DFT results

Within DFT-r2SCAN, TaNbW2C2N2 [Pm] (2 + 2 superlattice) is found to have an average distance between Ta and its 6 nearest neighbours of 2.215 Å and an average distance between Nb and its 6 nearest neighbours of 2.235 Å.